First-principles data

formula	symmetry	case	method	remark	result
SnSi5C6	P3m1	at 3 GPa	GFN1-xTB (tight binding)	without LO-TO splitting	highest phonon wavenumber at q = 0 (without LO–TO splitting) 899 cm⁻¹
VNbTa2O10	No. 6	-	PBEsol	doubtful: it includes the strain energy of another functional's geometry	ΔHf -2.7 eV/atom
Sn6GeSi9	R3m	-1.5% uniaxial strain along [11-20], other dimensions held	PBEsol	-	calculated electronic band gap 0.0 eV
Fe2Sb	P4/nmm	-	LAK	-	average DOS within approximately ±0.2 eV of the Fermi level 0.451 states/eV per atom; spin polarisation of the electronic states near the Fermi level -25.89 %; max. atomic spin moment ms 2.929 μ_B
WSe2	-	free-standing 2D crystal, in-plane strain: +2%, biaxial	PET-OMat-S (machine-learned potential)	-	strain energy 10.62 meV per atom; average in-plane stress (tensile positive) 2.598 N/m
BiAlSr2O6	No. 225	-	LDA	-	atomic volume 12 Å³ per atom
C36 Laves phase Co2Ti	-	[0001] axis strained by +2%, remaining dimensions unchanged	PBEsol	-	magnetization M 0.2 Bohr magnetons per atom
ZrSiSe	No. 129	-	r2SCAN	-	calculated electronic band gap 0.0 eV